Crystal; Space group; Case; Theory; Remark; Result
Cs2CrS2 (cesium chromium sulfide); No. 72; -; rSCAN; -; "near-Fermi-level density of states (DOS, window half-width ≈ 0.4 eV) 0.369 states/eV per atom; spin polarization near the Fermi level 99.99 %; maximum site-projected spin moment 3.640 Bohr magnetons"
Ti4IrNi3Si4 (titanium iridium nickel silicide); No. 6; neutral iridium-on-nickel antisite defect (IrNi) (site 3 of 3), calculated in a cell of 24 atoms; AM05; -; near-Fermi-level density of states (DOS, window half-width ≈ 0.4 eV) 0.640 states/eV per atom
Cu-Zn compound Cu4Zn; No. 187; iron incorporated on the copper sublattice (FeCu) (site 4 of 5), 12.5% Fe-doped; rSCAN; doubtful; "near-Fermi-level density of states (DOS, window half-width ≈ 0.4 eV) 0.377 states/eV per atom; total magnetic moment per cell 2.867 Bohr magnetons; maximum site-projected spin moment 2.935 Bohr magnetons"
body-centered cubic Sn; -; -; PBE+D3; doubtful; near-Fermi-level density of states (DOS, window half-width ≈ 0.4 eV) 0.552 states/eV per atom
pyrite-type SiP2; -; neutral boron interstitial (B_i), calculated in a cell of 24 atoms; SCAN; -; near-Fermi-level density of states (DOS, window half-width ≈ 0.4 eV) 0.088 states/eV per atom
SnSiGe2; R3m; neutral Sn-on-Si antisite (site 2 of 2), 32-atom cell; PBEsol; -; near-Fermi-level density of states (DOS, window half-width ≈ 0.4 eV) 0.089 states/eV per atom
MnCoGe2 (manganese cobalt germanide); No. 191; -; RPBE; -; "near-Fermi-level density of states (DOS, window half-width ≈ 0.4 eV) 0.633 states/eV per atom; spin polarization near the Fermi level 7.36 %; maximum site-projected spin moment 1.886 Bohr magnetons"
CuZnAl4; I422; -; PBEsol; -; near-Fermi-level density of states (DOS, window half-width ≈ 0.4 eV) 0.275 states/eV per atom
FeCo3Ni3Ge (iron cobalt nickel germanide); No. 99; -; PBEsol; -; "near-Fermi-level density of states (DOS, window half-width ≈ 0.4 eV) 1.008 states/eV per atom; spin polarization near the Fermi level -30.94 %; maximum site-projected spin moment 2.507 Bohr magnetons"
WMoN2; P3m1; neutral N vacancy (site 4 of 4), 32-atom cell; PBE; -; near-Fermi-level density of states (DOS, window half-width ≈ 0.4 eV) 0.417 states/eV per atom
Lu-Th-Al compound LuThAl6; No. 187; neutral nitrogen interstitial (N_i), calculated in a cell of 24 atoms; optB88-vdW; -; near-Fermi-level density of states (DOS, window half-width ≈ 0.4 eV) 0.409 states/eV per atom
GaAlNAs; No. 156; neutral aluminum-on-gallium antisite defect (AlGa), calculated in a cell of 36 atoms; r²SCAN+D3(BJ); doubtful; near-Fermi-level density of states (DOS, window half-width ≈ 0.4 eV) 0.095 states/eV per atom
Ti-Nb-Ru compound TiNbRu2; No. 225; molybdenum incorporated on the titanium sublattice (MoTi), 12.5% Mo-doped; PBE; doubtful; "near-Fermi-level density of states (DOS, window half-width ≈ 0.4 eV) 0.877 states/eV per atom; spin polarization near the Fermi level 1.62 %"
Hf2ZrN2; R-3m; Ti substituting for Zr, 14.3% Ti; WC; -; near-Fermi-level density of states (DOS, window half-width ≈ 0.4 eV) 0.440 states/eV per atom
Li-In compound LiIn3; No. 221; gallium incorporated on the indium sublattice (GaIn), on 1 of 24 sublattice sites; AM05; -; near-Fermi-level density of states (DOS, window half-width ≈ 0.4 eV) 0.357 states/eV per atom
GeIn2Te4; -; chlorine incorporated on the tellurium sublattice (ClTe) (6-fold site) in a sheet, 25% Cl-doped; r2SCAN; -; near-Fermi-level density of states (DOS, window half-width ≈ 0.4 eV) 0.394 states/eV per atom